| Formula | Space group | Case | Functional | μ(C) [μB] |
|---|---|---|---|---|
| Co | Fm-3m, No. 225 | C atom adsorption on the (111) surface, C in a mid-terrace hcp site on unreconstructed vicinal (332), coordinated to 3 terrace Co, close-packed B-type steps (triangular microfacet), terrace width 11.3 Å, one C per 7.3 Å of step | GGA-PBEsol | 0.1 |